Crystal; Space group; System; Method; Remark; Result; expt.
V4Ni2P3; -; (010) slab, thickness ≈ 10 Å, indexed as {10-10} in the underlying hexagonal cell, Ta substituted for the outermost V; HSE; -; DOS within ~0.2 eV of E_F 0.459 states/eV per atom; -
MgZrRuRh; F-43m; -; r²SCAN; -; "a 6.357 Å; density ρ 8.261 g/cm³; mean nearest-neighbor separation 2.753 Å; smallest interatomic separation 2.753 Å"; -
L12 CrPt3; -; Cr-site Sn (SnCr), 1 out of 8; N12; doubtful; total spin moment m_s of the cell 19.04 μB; -
monoclinic ordered ZnAl0.5In0.5NO; Pc; -; HSE; -; median energy of optical transitions 8.804 eV; -
rhombohedral ZnIn2TiO6; R3; neutral missing In atom (VIn) (site 2 of 2), supercell size: 40 atoms, reference: pure elements; r²SCAN+D3(BJ)-ATM; -; ΔE_f 8.45 eV; -
monoclinic In2SnBi2; C2/m; Sn-site Al (AlSn), with 12.5% aluminum; HSE; doubtful; DOS within ~0.4 eV of E_F 0.345 states/eV per atom; -
orthorhombic Ge3C; Imm2; -; PET-OMat-S (machine-learned potential); -; E_f 0.60 eV/atom; -
monoclinic Ta2W; C2/m; W-site Mo (MoW), 1 out of 12; WC; -; DOS within ~0.4 eV of E_F 0.933 states/eV per atom; -
monoclinic Hf2Zr3TiFeSe2; Cm; -; AM05; doubtful: it includes the strain energy of another functional's geometry; mixing energy relative to Hf3Zr3FeSe2 and Zr3Ti3FeSe2 in the P31m structure 21.84 meV/atom; -
(001) tetragonal AlP surface; P42/mnm; 3.9 Å slab; HSE; -; theoretical E_g^dir 3.348 eV; bulk AlP (F-43m): smallest direct gap 3.62 eV
monoclinic AgAu3Cu2Sn2; Pm; neutral missing Sn atom (VSn) (8-fold site), 32-site supercell; GGA-PBEsol; -; "avg. 1NN radial relaxation around the defect (+ outward, − inward) -0.091 Å; max. displacement of host atoms 0.643 Å"; -
rhombohedral BaRh4O8; R-3m; O-site P (PO) (site 1 of 2), 1 out of 16; GGA-PBEsol; -; ΔE_sub 1.87 eV; -